Calculated properties

| formula | system | functional | remark | result |
|---|---|---|---|---|
| amorphous In-Ga-Zn oxide (In:Ga:Zn = 1:4:1) | O atom (bonded to 1 In, 1 Ga and 1 Zn; 1.98 Å from the defect) at interstitial H (charge -1; as a hydroxyl; nearest metals Ga at 2.4 Å, Ga at 2.6 Å, Zn at 2.7 Å, Ga at 2.8 Å and In at 3.0 Å) | DFT (r2SCAN) | such values missed their lab check; a learned potential made the glass; it may ionize in a larger cell; metals trap two of the electrons, and in HSE06 such forms are almost never as stable as charge +1 | quadrupole coupling C_Q of ¹⁷O 4.05 MHz; field-gradient asymmetry η 0.44 |
| amorphous In-Ga-Zn-O (In:Ga:Zn = 1:1:2) | O atom (bonded to 2 In, 1 Ga and 1 Zn; 3.38 Å from the defect) at an O vacancy (charge +2; the missing O was bonded to 2 In and 2 Zn; nearest metals Zn at 1.8 Å, In at 2.3 Å, In at 2.3 Å, Zn at 2.8 Å and Ga at 3.3 Å) | HSE06 on r2SCAN geometries | such values missed their lab check; a learned potential made the glass | quadrupole coupling C_Q of ¹⁷O -2.32 MHz |
| amorphous ternary oxide containing indium and zinc in a mole ratio of 1 to 5 | O atom (bonded to 1 In and 3 Zn; 3.13 Å from the defect) at an O vacancy (charge 0; the missing O was bonded to 2 In and 2 Zn; nearest metals In at 1.7 Å, Zn at 1.9 Å, Zn at 2.1 Å, In at 2.9 Å and Zn at 3.2 Å) | DFT (r2SCAN) | such values missed their lab check; a learned potential made the glass; it may ionize in a larger cell | quadrupole coupling C_Q of ¹⁷O 1.91 MHz; field-gradient asymmetry η 0.35 |
| amorphous In-Ga-Zn-O (In:Ga:Zn = 3:2:1) | O atom (bonded to 2 In and 2 Ga at 1.83 to 2.22 Å), pristine, quenched model 5 | DFT (r2SCAN) | such values missed their lab check; a learned potential made the glass | quadrupole coupling C_Q of ¹⁷O -3.01 MHz; field-gradient asymmetry η 0.24 |
| amorphous In-Ga-Zn oxide (In:Ga:Zn = 2:3:1) | O atom (bonded to 2 In, 1 Ga and 1 Zn; to 1 In, 1 Ga and 1 Zn without the defect; 3.01 Å from the defect) at an O vacancy holding one H (charge -1; as H on metal; the missing O was bonded to 1 In, 1 Ga and 2 Zn; nearest metals Zn at 1.8 Å, Zn at 1.9 Å, Ga at 2.1 Å, In at 2.4 Å and In at 3.4 Å) | HSE06 on r2SCAN geometries | such values missed their lab check; a learned potential made the glass; metals trap two of the electrons, and in HSE06 such forms are almost never as stable as charge +1; the sign means little, as η is near 1 | quadrupole coupling C_Q of ¹⁷O 3.75 MHz |
| amorphous Ga-Zn oxide (Ga:Zn = 2:1) | O atom (bonded to 1 Ga and 3 Zn; 2.31 Å from the defect) at an O vacancy (charge +2; the missing O was bonded to 2 Ga and 1 Zn; nearest metals Ga at 2.1 Å, Zn at 2.1 Å, Ga at 2.5 Å, Zn at 2.8 Å and Ga at 3.1 Å) | LAK on r2SCAN geometries | such values missed their lab check; a learned potential made the glass; includes a lasting rearrangement of the glass | quadrupole coupling C_Q of ¹⁷O 3.74 MHz |
| amorphous In-Ga oxide (In:Ga = 1:5) | O atom (bonded to 1 In and 2 Ga at 1.87 to 2.08 Å), defect-free, quenched sample 6 | DFT (r2SCAN) | such values missed their lab check; a learned potential made the glass | quadrupole coupling C_Q of ¹⁷O 4.73 MHz; field-gradient asymmetry η 0.54 |
| amorphous In-Ga oxide (In:Ga = 1:2) | O atom (bonded to 1 In and 2 Ga; to 2 In and 1 Ga without the defect; 3.18 Å from the defect) at an O vacancy with one H 4.3 Å away (charge +1; as H on metal; the missing O was bonded to 1 In and 2 Ga; the metals nearest to the vacant site are Ga at 1.9 Å, In at 2.0 Å, Ga at 2.3 Å, In at 2.9 Å and Ga at 3.5 Å) | HSE06 on r2SCAN geometries | such values missed their lab check; a learned potential made the glass | quadrupole coupling C_Q of ¹⁷O -4.77 MHz |
| amorphous ternary oxide containing indium and gallium in a mole ratio of 1 to 1 | O atom (bonded to 3 In; 2.64 Å from the defect) at an O vacancy holding one H (charge -1; as H on metal; the missing O was bonded to 4 In; nearest metals In at 2.0 Å, In at 2.1 Å, In at 2.3 Å, In at 2.4 Å and In at 3.8 Å) | HSE06 on r2SCAN geometries | such values missed their lab check; a learned potential made the glass; it may ionize in a larger cell; metals trap two of the electrons, and in HSE06 such forms are almost never as stable as charge +1 | quadrupole coupling C_Q of ¹⁷O 3.23 MHz |
| amorphous Ga-Zn oxide (Ga:Zn = 1:1) | O atom (bonded to 2 Ga and 1 Zn; 3.57 Å from the defect) at interstitial H (charge -1; as a hydroxyl; nearest metals Zn at 2.2 Å, Zn at 2.3 Å, Ga at 2.4 Å, Ga at 2.5 Å and Zn at 2.6 Å) | HSE06 on r2SCAN geometries | such values missed their lab check; a learned potential made the glass; metals trap two of the electrons; includes a lasting rearrangement of the glass | quadrupole coupling C_Q of ¹⁷O 5.72 MHz |
| amorphous ternary oxide containing indium and zinc in a mole ratio of 5 to 1 | O atom (bonded to 3 In at 2.03 to 2.16 Å), pristine, quenched model 7 | DFT (r2SCAN) | such values missed their lab check; a learned potential made the glass | quadrupole coupling C_Q of ¹⁷O 5.17 MHz; field-gradient asymmetry η 0.33 |
| amorphous ternary oxide containing indium and zinc in a mole ratio of 1 to 3 | O atom (bonded to 3 In and 1 Zn; 3.30 Å from the defect) at an O vacancy (charge +2; the missing O was bonded to 2 In and 2 Zn; nearest metals In at 2.4 Å, In at 2.5 Å, Zn at 2.5 Å, Zn at 2.9 Å and Zn at 2.9 Å) | LAK on r2SCAN geometries | such values missed their lab check; a learned potential made the glass | quadrupole coupling C_Q of ¹⁷O 2.64 MHz |
| amorphous ternary oxide containing gallium and zinc in a mole ratio of 1 to 2 | O atom (bonded to 4 Zn; 3.04 Å from the defect) at an O vacancy (charge 0; the missing O was bonded to 1 Ga and 3 Zn; nearest metals Zn at 1.4 Å, Ga at 1.7 Å, Zn at 2.5 Å, Zn at 2.7 Å and Zn at 2.8 Å) | DFT (r2SCAN) | such values missed their lab check; a learned potential made the glass | quadrupole coupling C_Q of ¹⁷O 4.08 MHz; field-gradient asymmetry η 0.06 |
| amorphous Ga-Zn oxide (Ga:Zn = 1:5) | O atom (bonded to 1 Ga and 3 Zn; 2.83 Å from the defect) at an O vacancy (charge +2; the missing O was bonded to 2 Ga and 1 Zn; nearest metals Zn at 2.3 Å, Ga at 2.9 Å, Ga at 2.9 Å, Zn at 3.0 Å and Zn at 3.2 Å) | DFT (r2SCAN) | such values missed their lab check; a learned potential made the glass; includes a lasting rearrangement of the glass | quadrupole coupling C_Q of ¹⁷O 3.82 MHz; field-gradient asymmetry η 0.50 |
| amorphous In-Ga-Zn oxide (In:Ga:Zn = 4:1:1) | O atom (bonded to 1 In and 2 Zn; 2.96 Å from the defect) at an O vacancy holding one H (charge -1; as H on metal; the missing O was bonded to 3 In and 1 Zn; nearest metals In at 1.9 Å, Zn at 2.2 Å, In at 2.3 Å, In at 2.5 Å and Ga at 3.2 Å) | DFT (r2SCAN) | such values missed their lab check; a learned potential made the glass; it may ionize in a larger cell; metals trap two of the electrons, and in HSE06 such forms are almost never as stable as charge +1 | quadrupole coupling C_Q of ¹⁷O 4.54 MHz; field-gradient asymmetry η 0.40 |
| amorphous Ga2O3 | O atom (bonded to 3 Ga; 3.85 Å from the defect) at an O vacancy holding one H (charge -1; as H on metal; the missing O was bonded to 3 Ga; nearest metals Ga at 1.7 Å, Ga at 1.7 Å, Ga at 2.0 Å, Ga at 3.3 Å and Ga at 3.3 Å) | LAK on r2SCAN geometries | such values missed their lab check; a learned potential made the glass; metals trap two of the electrons | quadrupole coupling C_Q of ¹⁷O 5.04 MHz |
| amorphous In-Ga-Zn-O (In:Ga:Zn = 2:1:1) | O atom (bonded to 2 In, 1 Ga and 1 Zn; 2.78 Å from the defect) at an O vacancy holding one H (charge -1; as H on metal; the missing O was bonded to 1 Ga and 2 Zn; nearest metals Zn at 1.6 Å, Ga at 1.6 Å, Zn at 2.6 Å, Zn at 2.7 Å and Zn at 3.4 Å) | DFT (r2SCAN) | such values missed their lab check; a learned potential made the glass; it may ionize in a larger cell; metals trap two of the electrons, and in HSE06 such forms are almost never as stable as charge +1; the sign means little, as η is near 1 | quadrupole coupling C_Q of ¹⁷O -3.66 MHz; field-gradient asymmetry η 0.92 |
| amorphous In-Ga-Zn-O (In:Ga:Zn = 5:1:3) | O atom (bonded to 1 In, 1 Ga and 2 Zn; 3.94 Å from the defect) at interstitial H (charge +1; as a hydroxyl; nearest metals In at 2.6 Å, In at 2.6 Å, In at 2.7 Å, In at 2.7 Å and In at 2.8 Å) | DFT (r2SCAN) | such values missed their lab check; a learned potential made the glass | quadrupole coupling C_Q of ¹⁷O 2.79 MHz; field-gradient asymmetry η 0.67 |
| amorphous In-Ga-Zn-O (In:Ga:Zn = 2:1:3) | O atom (bonded to 1 Ga and 3 Zn; 3.93 Å from the defect) at interstitial H (charge +1; as a hydroxyl; nearest metals Zn at 2.6 Å, Ga at 2.8 Å, In at 2.8 Å, In at 2.8 Å and Ga at 2.9 Å) | DFT (r2SCAN) | such values missed their lab check; a learned potential made the glass; includes a lasting rearrangement of the glass | quadrupole coupling C_Q of ¹⁷O 2.53 MHz; field-gradient asymmetry η 0.19 |
| amorphous ternary oxide containing indium and gallium in a mole ratio of 2 to 1 | O atom (bonded to 3 In and 1 Ga at 1.91 to 2.30 Å), pristine, quenched model 6 | HSE06 on r2SCAN geometries | such values missed their lab check; a learned potential made the glass | quadrupole coupling C_Q of ¹⁷O -2.32 MHz |
| low-density amorphous structure of InGaZnO₄ at 5.24 grams per cubic centimetre | O atom (bonded to 3 In; 3.66 Å from the defect) at interstitial H (charge -1; as a hydroxyl; nearest metals Zn at 2.6 Å, In at 2.7 Å, Ga at 3.4 Å, Ga at 3.5 Å and Zn at 3.6 Å) | HSE06 on r2SCAN geometries | such values missed their lab check; a learned potential made the glass; metals trap two of the electrons, and in HSE06 such forms are almost never as stable as charge +1; includes a lasting rearrangement of the glass | quadrupole coupling C_Q of ¹⁷O 4.70 MHz |
| amorphous In-Ga-Zn-O (In:Ga:Zn = 1:2:1) | O atom (bonded to 2 Ga and 2 Zn; to 2 Ga and 1 Zn without the defect; 2.58 Å from the defect) at an O vacancy holding two H (charge +2; as one H on metal and a hydroxyl; the missing O was bonded to 2 Ga and 1 Zn; nearest metals Ga at 1.7 Å, Zn at 2.1 Å, Ga at 2.9 Å, Ga at 3.1 Å and Zn at 3.3 Å) | HSE06 on r2SCAN geometries | such values missed their lab check; a learned potential made the glass; includes a lasting rearrangement of the glass; the sign means little, as η is near 1 | quadrupole coupling C_Q of ¹⁷O 3.47 MHz |
| amorphous Ga-Zn oxide (Ga:Zn = 5:1) | O atom (bonded to 2 Ga and 1 Zn; 3.85 Å from the defect) at an O vacancy with one H 2.1 Å away (charge -1; as H on metal; the missing O was bonded to 3 Ga; the metals nearest to the vacant site are Ga at 1.5 Å, Ga at 1.6 Å, Ga at 2.1 Å, Ga at 3.2 Å and Zn at 3.3 Å) | DFT (r2SCAN) | such values missed their lab check; a learned potential made the glass; metals trap two of the electrons | quadrupole coupling C_Q of ¹⁷O -5.42 MHz; field-gradient asymmetry η 0.89 |
| amorphous In-Ga-Zn-O (In:Ga:Zn = 1:3:2) | O atom (bonded to 2 Ga and 1 Zn; 2.56 Å from the defect) at an O vacancy with one H 3.9 Å away (charge -1; as H on metal; the missing O was bonded to 1 Ga and 3 Zn; the metals nearest to the vacant site are Ga at 1.6 Å, Zn at 1.6 Å, Ga at 2.0 Å, Ga at 3.2 Å and Ga at 3.3 Å) | LAK on r2SCAN geometries | such values missed their lab check; a learned potential made the glass; it may ionize in a larger cell; metals trap two of the electrons, and in HSE06 such forms are almost never as stable as charge +1 | quadrupole coupling C_Q of ¹⁷O 3.92 MHz |